First-principles data

| Crystal | Space group | System | Theory | Remark | Result |
|---|---|---|---|---|---|
| LiGeSe2 | P-1 | S-on-Se substitution, site 2i at 0.24 0.02 0.75, in the growth that favours it most | r2SCAN with HSE06 band edges | - | formation energy with Fermi level in mid gap 0.12 eV |
| Zn0.629Sn0.371Se | F-43m | statistically disordered mixed crystal | r2SCAN meta-GGA | The cell didn't keep the structure that is given, since its atoms moved up to 2.2 Å from their sites, so its values are those of a distorted form | mixing energy 2.9 meV/atom; interaction parameter 0.025 eV per shared site; density 5.28 g/cm³; volume above Vegard's law -7.0 % |
| Sn7GeO16 | Immm | neutral Sn vacancy, site 4j at 0.5 0 0.38, Sn-rich | r2SCAN meta-GGA | - | change of net moment 0.0 μB |
| ferroelectric lithium niobate | R3c | Ga-on-Li substitution | HSE06 hybrid DFT | further charges may be stable | transition level above valence band (+2/+1) 4.25 eV; transition level below conduction band (+2/+1) 0.87 eV |
| 4H-SiC | P63mc | O on C's site next to Sc on Si's site | HSE06 hybrid DFT | - | net spin moment (charge +1) 0 μB; net spin moment (charge 0) 1 μB; net spin moment (charge -1) 0 μB |
| calcium yttrium oxide (CaY2O4) | Cmcm | F-on-O substitution, site 4c at 0 0.47 0.25, in the growth that favours it most | r2SCAN with HSE06 band edges | further charges may be stable | formation energy with Fermi level in mid gap -1.87 eV |
| wurtzite aluminum nitride | P6_3mc | C–Li defect pair (C_N–Li_Al) | r2SCAN meta-GGA | C_N–Li_Al(+2) has rearranged away from the named sites; C_N–Li_Al can rearrange into a lower defect | transition level above valence band (+2/-1) 1.05 eV |
| hexagonal MnPtGa(10-11) surface | - | Ga termination above Pt | r2SCAN meta-GGA | - | work function 4.5 eV |
| C4H5GdN2O7S | P2_1/c | - | r2SCAN+rVV10 | - | theoretical layer band gap 4.40 eV; theoretical layer least direct gap within one spin 4.42 eV |
| quartz (silica) | P3_221 | Zr–vacancy defect pair (Zr_Si–V_O) | PBE0 | Zr_Si–v_O(+2) may not be converged | transition level above valence band (+2/0) 3.69 eV |
| ZrOs2 | P63/mmc | (10-12) surface, ending in Zr over 2 Os, Zr and Os | r2SCAN meta-GGA | - | work function 4.1 eV |
| alpha-PbO2-type zinc fluoride(011) surface | - | F termination above Zn | r2SCAN meta-GGA | - | outer atoms move out from slab middle (F) -0.01 Å |